First-principles data

Ge2Sn2Y3 [Cmcm, orthorhombic] was studied in r²SCAN, where its average distance d_avg from Sn to the 8 nearest atoms equals 3.065 Å.